DFT results

- bare Ti(0001) substrate, ordered monolayer of the amine C12H27N (R-NH2 → RNH2*, R = dodecyl), packing density 5.39 molecules/nm², 2 per supercell: rev-vdW-DF2 (remark: this kind of calculation missed its lab check; r2SCAN+rVV10's magnetism here may be an artefact; without spin, though the layer may be magnetic) molecular layer thickness, taken as the vertical distance from the uncoated surface's top atom to the layer's top atom, H not counted 16.4 Å
- hexagonal La2O3, clean (0001) surface, ordered monolayer of the phosphonic acid C10H6F17O3P (R-PO(OH)2 → RPO3H* + H*, R = 1H,1H,2H,2H-perfluorodecyl, H* on a surface anion), packing density 3.74 molecules/nm², 2 per supercell: rev-vdW-DF2 (remark: this kind of calculation missed its lab check; protons moved, so the layer isn't quite the equation's product; includes a rearrangement of the surface) molecular layer thickness, taken as the vertical distance from the uncoated surface's top atom to the layer's top atom, H not counted 16.1 Å